Computed values

r2SCAN with semicore states predicts that an O atom (bonded to 1 In, 1 Ga and 1 Zn at 1.83 to 2.13 Å) in low-density a-InGaZnO4 (ρ = 5.24 g/cm³) (quenched, defect-free, sample ID 3) (remark: such values missed their lab check; a learned potential made the glass) has a ¹⁷O NMR quadrupolar coupling parameter C_Q of 4.70 MHz.